Calculated properties

the reaction AlH3I* → AlH3* + I* on Al/Cu-terminated θ-CuAl2(101)
functional: rev-vdW-DF2
Al-I bond length in the transition state (breaking bond): 3.23 Å
modulus of the imaginary harmonic frequency of the transition structure on a rigid slab: 59 cm-1
net Bader charge of the adsorbate at the transition state: -0.76 e
E_ZPE(TS) − E_ZPE(IS): 0.02 eV

elementary step AlI3* → AlI2* + I* on the Al-terminated (110) surface of Al3Ta at a preadsorbed Al coverage of 17.2 nm⁻², 1.4 nm² cell
functional: rev-vdW-DF2
Al-I bond length in the transition state (breaking bond): 3.16 Å
modulus of the imaginary harmonic frequency of the transition structure on a rigid slab: 10 cm-1
net Bader charge of the adsorbate at the transition state: -1.09 e
E_ZPE(TS) − E_ZPE(IS): -0.01 eV

decomposition of AlI3* to AlI2* + I* over Al/Ir-terminated IrAl(110) in the presence of coadsorbed PF3 (2.9 nm⁻²), 1.02 nm² cell
functional: rev-vdW-DF2
remark: the saddle has no imaginary mode on a rigid slab; the layer rearranges into a higher form than its reference, and a lower one may exist
Al-I bond length in the transition state (breaking bond): 3.24 Å
net Bader charge of the adsorbate at the transition state: 0.48 e
E_ZPE(TS) − E_ZPE(IS): -0.01 eV